DFT results

| crystal | symmetry | case | theory | remark | smallest-magnitude principal value of the ⁹¹Zr hyperfine tensor [MHz] | A(⁹¹Zr) principal value (middle in magnitude) [MHz] | largest-magnitude principal value of the ⁹¹Zr hyperfine tensor [MHz] |
|---|---|---|---|---|---|---|---|
| monoclinic zirconium(IV) oxide | P2_1/c, no. 14 | Cl(O)–La(Zr), charge -1, spin 1/2, on the O site with 3 Zr at a mean 2.09 Å, about C1 symmetry, nucleus: Zr with 6 O at 2.05 to 2.30 Å and 1 Cl at 2.49 Å, with the most spin | hybrid DFT (HSE06) | hardly checked against measurements for such a metal; much of the isotropic part may be the PAW potential's error; the isotropic part is numerically unsure by about 3 MHz; the orbital term is left out, and may be large; the isotropic part lacks core polarization | 42.7 | 61.1 | 82.5 |
| HfZrO4 | Pc | Sr on Hf's site, polar orthorhombic phase, Hf and Zr in alternate (001) planes, charge -1, spin 1/2, about C1 symmetry, nucleus: Zr with 7 O at 2.01 to 2.35 Å, 2.1 Å from the atom with the most spin | hybrid DFT (HSE06) | this charge is never the stable one; the isotropic part is numerically unsure by about 3 MHz; the isotropic part lacks core polarization | 13.4 | 14.4 | 16.6 |
| alpha-quartz silicon(IV) oxide | P3_221, no. 154 | Al(Si)–Zr(Si), charge 0, spin 1/2, about C1 symmetry, nucleus: Zr with 4 O at 1.90 to 2.03 Å, part of the defect, 2.03 Å from the atom with the most spin | hybrid DFT (HSE06) | HSE06, which gave the structure, may spread the hole too far; the isotropic part is numerically unsure by about 3 MHz; the isotropic part lacks core polarization | 0.27 | 17.8 | 18.1 |
| wurtzite aluminium nitride | P6_3mc, no. 186 | Zr(Al)–Vac(Al), charge 0, spin 1, about Cs symmetry, nucleus: Zr with 5 N at 1.95 to 2.57 Å, part of the defect, 4.27 Å from the atom with the most spin | hybrid DFT (HSE06) | the isotropic part is numerically unsure by about 3 MHz; the isotropic part lacks core polarization | 0.18 | 0.75 | 1.07 |
| ZrSiO4 | I41/amd | vacancy of O next to a vacancy of Si, charge -1, spin 1/2, about C1 symmetry, nucleus: Zr with 8 O at 2.07 to 2.28 Å, 2.07 Å from the atom with the most spin | hybrid DFT (HSE06) | this charge is never the stable one; the isotropic part is numerically unsure by about 3 MHz; the isotropic part lacks core polarization | -2.78 | 6.11 | 6.23 |
| ferroelectric orthorhombic hafnium(IV) oxide | - | N(O)–Zr(Hf), charge 0, spin 1/2, on the O site with 3 Hf at a mean 2.10 Å, about C1 symmetry, nucleus: Zr with 6 O at 2.04 to 2.24 Å and 1 N at 2.19 Å, part of the defect, 2.19 Å from the atom with the most spin | hybrid DFT (HSE06) | the isotropic part is numerically unsure by about 3 MHz; the electron may be partly the host's own; the isotropic part lacks core polarization | 7.57 | 9.30 | 10.4 |